Simulation summary

rhombohedral Hf2TiC2 (space group R-3m) by PBEsol => electronic density of states near the Fermi level (within about 0.2 eV) 0.412 states/eV per atom, modulus of rigidity (Hill average) 92.72 GPa, Hill-averaged Young's modulus 234.8 GPa, single-crystal elastic constant C11 383.2 GPa, single-crystal elastic constant C12 86.21 GPa, single-crystal elastic constant C13 63.27 GPa
B3P2Sb (space group P-4m2) by PET-MAD-S 1.6+D3(BJ) (machine-learned potential) => average volume per atom 13 Å3/atom
rhombohedral Li2YO6I (space group R-3), at 16 GPa by r2SCAN => minimum optical phonon frequency ω_min at the Γ point (imaginary modes negative) 173.4 1/cm, direction-averaged optical dielectric constant 3.428, directionally averaged long-wavelength refractive index 1.851, optical birefringence (extraordinary minus ordinary) 0.024
orthorhombic Cu2In (space group Cmcm) by CHGNet 0.3.0 (machine-learned potential) (remark: without LO-TO splitting) => top zone-centre optical mode 195 1/cm